Simulation summary

PBEsol + Landauer transport gives the fcc Cu Σ3(112)[1-10] symmetric tilt GB with F solute (substituting for Cu, 6.39 solute atoms per nm²) (remark: the same calculation in r2SCAN missed its lab check on pure metals' clean boundaries; the solute changed the boundary's structure; may not be converged) an impurity-induced excess boundary resistance (resistance × area) of 0.813 fΩ m², a specific resistance of 0.917 fΩ m², an average electron reflection coefficient of 50.9 % and a ballistic Landauer conductance per unit area of 0.5549 ×10¹⁵ S/m². RPBE//rev-vdW-DF2 gives cyclic CH2CHCHCHCHCHCHCH adsorbed on the Rh(100) surface (remark: the same calculation in rev-vdW-DF2 missed its lab check) a formation energy referenced to gas-phase CH4 and H2 of 8.87 eV. HSE06 on r²SCAN geometries gives a Ga atom (bonded to 4 O; to 5 O without the defect; 2.29 Å from the defect) at an O vacancy holding one H (charge -1; as H on metal; the missing O was bonded to 1 In and 3 Ga; nearest metals Ga at 1.4 Å, Ga at 2.0 Å, Ga at 2.3 Å, In at 3.1 Å and Ga at 3.3 Å) in amorphous In-Ga-O with In:Ga = 1:2 (remark: such values missed their lab check; a learned potential made the glass; metals trap two of the electrons, and in HSE06 such forms are almost never as stable as charge +1) a ⁷¹Ga QCC (C_Q) of 27.9 MHz. r²SCAN predicts that a freestanding 1.06 nm (110) film of OsAl (space group Pm-3m, No. 221) (5 atomic layers, 300 K, current along [001]) (remark: not checked against measurements) has a Sharvin conductance per width G_Sh/W at a Fermi-level offset of -0.2 eV of 15.3 G₀/nm, a Sharvin conductance per width G_Sh/W at a Fermi-level offset of -0.1 eV of 15.3 G₀/nm, a Sharvin conductance per width G_Sh/W at a Fermi-level offset of +0.1 eV of 14.7 G₀/nm and a Sharvin conductance per width G_Sh/W at a Fermi-level offset of +0.2 eV of 13.7 G₀/nm. HSE predicts that phosphorus on the carbon site paired with phosphorus on the silicon site (P_C–P_Si) in 4H-SiC (on the hexagonal site of C and the quasi-cubic site of Si, net spin 1 μB at charge +1 and 0 μB at charge 0) (remark: one charge is never the lowest (negative U); from an extrapolated curve; such barriers missed their lab check, and real ones can be far lower) has an electron capture barrier E_b (classical, CCD, initial charge state q = +1) of 0.01 eV and a classical hole trapping barrier from configuration-coordinate potential energy curves, defect charge 0 before capture of 1.19 eV. r²SCAN gives an In atom (neighbours O at 2.11, 2.15, 2.17, 2.28 and 2.31 Å; H at 1.77 Å; nearest metal Ga at 3.04 Å; 1.77 Å from the defect) at interstitial H (charge -1; as H on metal; nearest metals In at 1.8 Å, In at 2.1 Å, Ga at 2.7 Å, In at 3.2 Å and Ga at 3.4 Å) in amorphous In-Ga-O with In:Ga = 1:1 (remark: not checked against measurements; a learned potential made the glass; usually not the lowest form at this charge; includes a lasting rearrangement of the glass; without the cell's charged background, about 0.2 eV higher per unit of positive charge; with the core hole its sign may differ) an initial-state In 1s core-level shift (CLS) from the mean In binding energy in the defect-free film of -0.28 eV and an initial-state ΔBE(In 1s) vs. the same atom without the defect of -0.20 eV. RPBE at r²SCAN's lattice gives carbon on the aluminum site paired with silicon on the aluminum site (C_Al–Si_Al) in corundum (Al2O3) (charge +1, C3 symmetry) an average C–O bond length over 3 bonds to the defect C of 1.402 Å and an average Si–O bond length over 3 bonds to the defect Si of 1.767 Å. RPBE on rescaled r²SCAN geometries gives cleavage along a (001) plane doped with Ta at Mo sites in MoSi2 (space group I4/mmm, No. 139) (C11b structure, 2.44 Ta per nm² or 1 per 4 primitive cells of the plane, neutral cell, cut between atomic planes 1.33 Å apart, with Si outermost on both sides) (remark: not checked against measurements) a change in rigid work of separation per Ta atom relative to the pure crystal of -0.07 eV, a rigid-block cohesive strength estimated at the separation of maximum traction in r2SCAN of 31.7 GPa and a relative change in peak traction compared with the pure crystal, estimated at the r2SCAN peak opening of -1.4 %. HISS gives near-interface V_O, monoclinic ZrO2(001) on amorphous SiO2 (0.2 Å into the monoclinic ZrO2 from interface 1, total charge 0, reaction: the O vacancy + H2 → 2 H on its cations) (remark: one path at one site in one model; not checked against measurements) a forward energy barrier of 0.72 eV, a barrier height for the reverse reaction of 1.90 eV and a reaction energy of -1.18 eV. B3LYP-D4/C-PCM gives the second intermediate in the aqueous cleavage of the Si-O bond of SiF3-OSi(OH)3 (a cluster model of SiO2) by HF2⁻ (6 further explicit waters, etchant at 1 mol/L, associative path; at this point: adduct) a silicon–oxygen separation along the bond to the leaving group of 1.722 Å. rev-vdW-DF2 predicts that an ordered monolayer of the carboxylic acid C12H24O3 (R-COOH → RCOO* + H*, R = 11-hydroxyundecyl, H* on a surface anion) on bare GaN(10-10) surface (4.06 molecules per nm², 2 per cell) (remark: this kind of calculation missed its lab check; such tilts were far too large) has a mean polar angle of the tail axes w.r.t. the surface normal of 46 degrees. r²SCAN on rescaled RPBE geometries predicts that the bound vacancy–bromine pair in Ni (space group Fm-3m, No. 225) (ferromagnetic, Br next to 12 Ni) (remark: not checked against measurements; the small cell strains the interstitial, raising its energy; this functional tends to overestimate metals' moments) has a vacancy trapping energy of interstitial bromine neglecting zero-point energy (positive when trapping is favorable) of 5.61 eV and a ZPE-corrected binding energy E_b between interstitial Br and the vacancy (RPBE ZPE, positive when binding is favourable) of 5.64 eV. r²SCAN+rVV10 gives the band of the Hf-O stretch of OH bonded to two Hf (one mode per cell) at the reacting site after the step O-MoF5* + H2O → O-MoF4(OH)* + HF (earlier: MoF6 binds at O-H and loses F as HF) on hydroxylated monoclinic HfO2(-111) slab carrying 2.3 bridging and 2.3 terminal OH groups per square nanometer (1.3 nm² cell) (remark: other bonds also changed, which the equation doesn't show; the product may have lower forms; less sure, as it couples to atoms that were held) an assigned motion's contribution to the vibrational band of 70 %. ωB97X-D3(BJ) predicts that gaseous YCl2(OtBu)⁺ (doublet, cation of: (tert-butoxo)dichloroyttrium) has an Y Hirshfeld charge of 1.01 e, a Hirshfeld net atomic charge on each chlorine of -0.22 e, a total Hirshfeld charge of the OC(CH₃)₃ fragment of 0.43 e, an unpaired spin population on yttrium from Hirshfeld analysis of 0.02, a spin population (Hirshfeld) of each chlorine atom of 0.01 and a Hirshfeld spin population on the tert-butoxide ligand of 0.97. PBE0-D3(BJ)//ωB97X-D3(BJ) gives the gas-phase ion-pair formation e⁻ + SiCl3(hmds) → SiCl3⁻ + hmds⁺ (rearranged) + e⁻ (hmds: bis(trimethylsilyl)amido) (remark: not checked against measurements) a thermochemical threshold at 0 K of 7.46 eV. HSE06 ΔSCF on r²SCAN geometries predicts that an O atom (neighbours In at 2.09 Å (which has 4 O), In at 2.17 Å (6 O), In at 2.19 Å (5 O), In at 2.27 Å (6 O)) in amorphous In-Ga-Zn oxide (In:Ga:Zn = 4:1:1) (defect-free, quenched sample 7) (remark: not checked against measurements; a learned potential made the glass) has an O 1s chemical shift in binding energy, referenced to the average of all O sites in the defect-free film of 0.44 eV. rev-vdW-DF2 gives an isolated H adatom on single-layer WS2 (remark: not checked against measurements) an atomic adsorption energy with respect to the isolated atom (negative means binding) of -0.550 eV. r²SCAN gives an O atom (neighbours Ga at 1.84 Å (which has 4 O), Ga at 1.87 Å (4 O), Ga at 1.88 Å (4 O); 2.55 Å from the defect) at an O vacancy (charge 0; the missing O was bonded to 3 Ga; nearest metals Ga at 1.4 Å, Ga at 1.7 Å, Ga at 2.4 Å, Ga at 3.5 Å and In at 3.6 Å) in amorphous multicomponent oxide with In, Ga and Zn cations in a mole ratio of 1:4:1 (remark: not checked against measurements; a learned potential made the glass; with the core hole its sign may differ) an initial-state O 1s core-level shift (CLS) from the mean O binding energy in the defect-free film of 0.81 eV and an initial-state ΔBE(O 1s) vs. the same atom without the defect of 0.43 eV. r²SCAN+rVV10 gives the reaction O-H* + O-Al(NMe2)2* → (O)2Al(NMe2)* + HNMe2 (later ligand exchange; following O-H* + Al(NMe2)3 → O-Al(NMe2)2* + HNMe2; the grafted Al is bonded to one O and one OH of the surface) on amorphous SiO2 with a surface OH density of 4.1 nm⁻² (1.45 nm² cell) (remark: not checked against measurements; may be largely strain; one patch of a glass that a learned potential made) a reaction energy to the separated products of 1.35 eV, an energy of reaction to the adsorbed products, without desorption of -0.55 eV and a desorption energy of the gas-phase product of 1.89 eV. optB88-vdW on rev-vdW-DF2 geometries gives an ordered monolayer of the alcohol C12H26O (R-OH → RO* + ½ H2, R = dodecyl) on bare TiN(100) (3.74 molecules per nm², 1 per cell) (remark: not checked against measurements; noisy by about 0.05 eV) a work function of the bare surface of 3.20 eV. RPBE//rev-vdW-DF2 gives the reaction Ir(cyclo[CCH2CH2CHCHCH2CH2CH])(MeCp)* → Ir(MeCp)* + cyclo[CCH2CH2CHCHCH2CH2CH]* on Ir(111) precovered with 5.0 O per nm² (1.61 nm² cell) (remark: an adsorbate's ring lies on the surface, and has nearly left its metal; only an estimate, as no saddle converged) an activation barrier relative to the adsorbed reactant of 2.07 eV. GGA-PBEsol predicts that cleavage along a (100) plane doped with As at Fe sites in Fe (space group Im-3m, No. 229) (3.22 As per nm² or 1 per 4 primitive cells of the plane, neutral cell, cut between atomic planes 1.39 Å apart) has a rigid-body separation energy E_sep at a crack opening of 0.25 Å of 0.365 J/m2, a rigid-body separation energy E_sep at a crack opening of 0.45 Å of 0.971 J/m2, a rigid-body separation energy E_sep at a crack opening of 0.59 Å of 1.459 J/m2, a rigid-body separation energy E_sep at a crack opening of 0.65 Å of 1.672 J/m2, a rigid-body separation energy E_sep at a crack opening of 0.9 Å of 2.514 J/m2 and a rigid-body separation energy E_sep at a crack opening of 1.4 Å of 3.697 J/m2. HSE gives an O vacancy near the o-Hf0.5Zr0.5O2(100)/a-Al2O3 interface (4.6 Å into the orthorhombic Hf0.5Zr0.5O2 from interface 2, at a site bonded to 1 Hf + 2 Zr) (remark: one site in one model; this method missed its lab check) a U_eff = E(q+1) + E(q−1) − 2E(q) at q = +1 of 0.50 eV, a U_eff = E(q+1) + E(q−1) − 2E(q) at q = 0 of 1.12 eV and a U_eff = E(q+1) + E(q−1) − 2E(q) at q = -1 of -0.15 eV. PBE0-D3(BJ)/SMD//B3LYP-D4 predicts that Si-C cleavage by H3PO4(aq) in Si(OH)2F-CH2SiH3 (cluster model for SiC or SiCO) (3 further explicit waters, etchant at 1 mol/L, associative path) (remark: this method missed its lab check; the change with temperature is unreliable) has a lg(k/s⁻¹) per bond from Eyring theory at 80 °C and c(etchant) = 1 mol/L of -11.2 and a lg(k/s⁻¹) per bond from Eyring theory at 160 °C and c(etchant) = 1 mol/L of -8.9.